Computed values

EuCo8P5 (space group Pmmn) by DFT (r2SCAN) -> on-site magnetic moment m_Eu 6.68 Bohr magnetons
Ba4SrNb3O12 (space group Im-3m) by DFT (r2SCAN) -> on-site magnetic moment m_Nb 0.14 Bohr magnetons
BaZnMnF7 (space group P2_1/c) by r²SCAN+U -> on-site magnetic moment m_Mn 3.25 Bohr magnetons
Fe3Al2 (space group Fdd2) by DFT (r2SCAN) -> on-site magnetic moment m_Al -0.09 Bohr magnetons
RhPd8Ag2 (space group C2/m) by DFT (r2SCAN) -> on-site magnetic moment m_Rh 1.37 Bohr magnetons
Na3CeBr6 (space group C2) by r²SCAN+U -> on-site magnetic moment m_Ce 1.01 Bohr magnetons
TiPdSb (space group Pnma) by DFT (r2SCAN) -> on-site magnetic moment m_Ti 0.88 Bohr magnetons, on-site magnetic moment m_Sb -0.05 Bohr magnetons
RuPt4 (space group I4/m) by DFT (r2SCAN) -> on-site magnetic moment m_Ru 0.49 Bohr magnetons, on-site magnetic moment m_Pt 0.06 Bohr magnetons
ScTaCo4 (space group F-43m) by DFT (r2SCAN) -> on-site magnetic moment m_Sc -0.26 Bohr magnetons, on-site magnetic moment m_Ta -0.38 Bohr magnetons, on-site magnetic moment m_Co 1.39 Bohr magnetons
Ba2CmReO6 (space group Fm-3m) by DFT (r2SCAN) -> Cm magnetic moment 6.23 Bohr magnetons, on-site magnetic moment m_Re -0.87 Bohr magnetons
Na3U3SnS8 (space group R-3m) by DFT (r2SCAN) -> on-site magnetic moment m_U 2.16 Bohr magnetons
CuCr2O5 (space group C2/c) by r²SCAN+U -> on-site magnetic moment m_Cu -0.58 Bohr magnetons, on-site magnetic moment m_Cr 1.81 Bohr magnetons
Na3Ni2PtO6 (space group C2/m) by r²SCAN+U -> on-site magnetic moment m_Ni 1.59 Bohr magnetons, on-site magnetic moment m_Pt -0.19 Bohr magnetons
BaNi(SeO4)2 (space group R-3) by r²SCAN+U -> on-site magnetic moment m_Ni 1.73 Bohr magnetons
Sc4CBi2 (space group I4/mmm) by DFT (r2SCAN) -> on-site magnetic moment m_C -0.06 Bohr magnetons
Sc2TiNi9 (space group P4/mmm) by DFT (r2SCAN) -> on-site magnetic moment m_Sc -0.06 Bohr magnetons, on-site magnetic moment m_Ti -0.10 Bohr magnetons
Ba4LaZr3O12 (space group Im-3m) by DFT (r2SCAN) -> on-site magnetic moment m_La 0.06 Bohr magnetons
Ce2O2Te (space group I4/mmm) by DFT (r2SCAN) -> on-site magnetic moment m_Ce 0.92 Bohr magnetons
Eu2Hf2O7 pyrochlore by DFT (r2SCAN) -> on-site magnetic moment m_Eu 5.99 Bohr magnetons
CuCoSe4 (space group P2_1/c) by DFT (r2SCAN) -> on-site magnetic moment m_Cu -0.10 Bohr magnetons, on-site magnetic moment m_Co 0.76 Bohr magnetons
Cu2Ti3W(PO4)6 (space group P1) by r²SCAN+U -> on-site magnetic moment m_W 0.93 Bohr magnetons
Na3Bi2PuTe6 (space group C2/m) by r²SCAN+rVV10 -> on-site magnetic moment m_Pu 4.97 Bohr magnetons
VFeIrPt (space group Pmmm) by DFT (r2SCAN) -> on-site magnetic moment m_V -1.58 Bohr magnetons, on-site magnetic moment m_Fe 3.10 Bohr magnetons, on-site magnetic moment m_Ir 0.37 Bohr magnetons, on-site magnetic moment m_Pt 0.15 Bohr magnetons
Co2Pt9Zn (space group P4/mmm) by DFT (r2SCAN) -> on-site magnetic moment m_Co 2.27 Bohr magnetons